Formula, Symmetry, Functional, Result
Al₄NPAs₂, P3m1, r²SCAN, formation energy -0.61 eV atom⁻¹
NbZn₂Co, P4/mmm, PBEsol, volume per atom 13.6 Å3/atom